First-principles data

1. gaseous YOCl, name: chlorooxoyttrium: G0W0@ωB97X-D3(BJ)//ωB97X-D3(BJ) (remark: not checked against measurements) binding energy of occupied level 7 (counted from the highest, with levels of like energy grouped) 32.8 eV
2. (0001)-oriented α-Al2O3 with a hydroxylated surface, 15.3 bridge-bonded OH per nm², reaction O-Al(OiPr)2* + H2O → O-Al(OH)(OiPr)* + iPrOH (co-reactant's ligand exchange; following O-H* + Al(OiPr)3 → O-Al(OiPr)2* + iPrOH; the grafted Al is bonded to one O and two OH of the surface), 1.37 nm² simulation cell: transition-state theory on r2SCAN+rVV10 (remark: this method missed its lab check on barriers; the products lie above the transition state) log10 of the rate of crossing the barrier in s⁻¹ (from the gas at 1 Torr, per free site, 300 °C) 4.9, log10 of the rate of crossing the barrier in s⁻¹ (from the gas at 1 Torr, per free site, 400 °C) 4.5, log10 of the rate constant of crossing the barrier in s⁻¹ (from the adsorbed state, 100 °C) 8.7, log10 of the rate constant of crossing the barrier in s⁻¹ (from the adsorbed state, 200 °C) 9.6, log10 of the rate constant of crossing the barrier in s⁻¹ (from the adsorbed state, 300 °C) 10.1, log10 of the rate constant of crossing the barrier in s⁻¹ (from the adsorbed state, 400 °C) 10.5
3. Si–N bond cleavage by aqueous H2F3⁻ in the silicon nitride cluster model Si(OH)F2-NHSiH3, extra explicit waters: 3, etchant: 1 M, mechanism: associative: PBE0-D3(BJ)/SMD//B3LYP-D4 (remark: this method missed its lab check; no saddle was found, so a constrained structure stands in for it) Gibbs energy of the third transition state relative to the separated reactants (Si-N breaks, 25 °C) -0.9 kJ/mol
4. fully strained Al0.25Ga0.75N on (0001) GaN, N atom (bonded to 4 Ga at 1.89 to 1.99 Å; 3.2 Å from the defect's centre; 1.6 Å into the GaN from the interface at the Ga face (0001) of GaN) at an N vacancy with added H (charge +2; 1.4 Å into the GaN from the interface at the Ga face (0001) of GaN) in a stack: DFT-HSE06 (remark: one small model of the interface; the alloy is an ordered stand-in; the passivant doesn't stay bonded at the defect) intrinsic-atomic-orbital (IAO) charge of N (ground state) -0.84 e
5. H_i near the interfaces of HfO2 with a SiO2 interlayer on Si(110), 0.1 Å into the Si from interface 1, the upper (110) face of Si against SiO2, bonded to 1 O at charge +1, bonded to 1 Si at charge -1: TASK (remark: one site in one model; shallow levels aren't counted; its depth differs with its charge) stable charge with the Fermi level at the VBM of Si 1 e, stable charge with the Fermi level at the CBM of Si -1 e
6. BaTiO3 in P4mm, tetragonal perovskite structure, in shear on (011) along [100], other stresses relaxed: DFT-PBEsol (remark: in r2SCAN the structure is unstable, or nearly so, even before it's strained) true shear stress (at 1.4% shear strain) 1.26 GPa
7. magnesium monoxide in Fm-3m, Ti–Na defect pair (Ti_Mg–Na_Mg), charge -1, spin 1, about C2v symmetry, nucleus: Ti with 6 O at 2.13 to 2.20 Å, part of the defect and with the most spin: PBEsol on HSE06 geometries (remark: transition-metal guests' couplings missed their lab check; the orbital term is left out, and may be large) axial ⁴⁷Ti hyperfine coupling b (A∥ = a + 2b) -6.96 MHz
8. m-hafnium(IV) oxide, Cu–Sr defect pair (Cu_i–Sr_Hf), charge 0, spin 1/2, about C1 symmetry, nucleus: Hf with 7 O at 2.04 to 2.24 Å and 1 Cu at 2.55 Å, 2.55 Å from the atom with the most spin: r2SCAN on HSE06 geometries net spin on the atom (in its Voronoi cell) -0.006 electrons